zinc-blende GaAs (space group F-43m), (110) surface, 22.4 Å film by rSCAN => E_vac − E_VBM 5.22 eV; vs experimental value: ionisation energy = 5.48 eV (single crystal, (110) face, 1x1 surface)
α-quartz SiO2 (space group P3_221, No. 154), (0001) slab, 9.1 Å slab by HSE06@PBE => E_vac − E_VBM 9.76 eV; vs experimental value: SiO2 (amorphous): ionisation energy = 9.4 eV
Ga5P2As3 (space group R3m, No. 160), (11-20) slab, 8.0 Å slab by PBE+D3 => E_vac − E_VBM 5.01 eV
zincblende SiGe, (110) slab, H-passivated thin film, t = 7.9 Å by vdW-DF-cx => E_vac − E_VBM 4.61 eV
Ge3SSeTe (space group P3m1, No. 156), (11-20) slab, 7.9 Å slab by r²SCAN => E_vac − E_VBM 5.11 eV
TaNbSe3 (space group P21/m), (010) surface, 5.2 Å film by GGA-PBE => E_vac − E_VBM 4.68 eV
BiSb3Se3Te3 (space group Cm, No. 8), 2D slab, 1L by vdW-DF (remark: doubtful) => E_vac − E_VBM 5.58 eV
AlN (space group F-43m, No. 216), (110) slab, 9.3 Å slab by r2SCAN+rVV10 => E_vac − E_VBM 5.86 eV; vs experimental value: AlN (P63mc): ionisation energy = 9.5 eV (air-exposed epitaxial film, unchanged after sputter and anneal, synchrotron ARUPS)